At the r²SCAN+rVV10 level, CdBr₂Cl₃ in P1̄ shows a net magnetization of 0.00 μB per atom.